Calculated properties

r²SCAN predicts that a Sn(Zr) center in monoclinic zirconium oxide (overall spin moment 1 μB when the defect charge is -1, 0 μB when it is -2) (remark: one charge is never the lowest (negative U); such energies were too low in their lab check) has a vertical photoionization energy (electron release from charge -2) of 1.71 eV.

HSE06 predicts that W(Hf)-V(O) in monoclinic hafnium dioxide (O site type: 3 × Hf at mean 2.08 Å, spin polarization 2 μB at q = -2 and 1 μB at q = -3) (remark: the spin is unsure; such energies were too low in their lab check) has a vertical photoionization energy (electron release from charge -3) of 1.49 eV.